| crystal | case | theory | remark | point-defect segregation energy from bulk IrAl (negative if exothermic) [eV] |
|---|---|---|---|---|
| diffusion of the Ir vacancy along the Σ5 (310)[001] symmetric tilt grain boundary in CsCl-type IrAl | - | RPBE | not checked against measurements | 0.52 |
| diffusion of the Al vacancy along the coincidence interface of IrAl(110) with Ta-terminated WC-type TaN(0001) | coincidence-site match of 9:16 surface cells, θ = 5.9°, TaN strain -0.4%, -4.2% | RPBE | the same calculation in r2SCAN missed its lab check; an idealized interface; the vacancy's energy stays off the bulk's even in the second layer | 0.83 |